Ga substituting for Sn (site 2 of 4) in La₃Ru₂Sn₇ (P2/m, monoclinic) (1 in 14) was studied in r2SCAN, where its substitution energy equals 0.17 eV.

the CaCuIn₂(010) surface (Cmcm, orthorhombic) (16.0 Å film) was studied in HSE06, where its theoretical band gap equals 0.00 eV.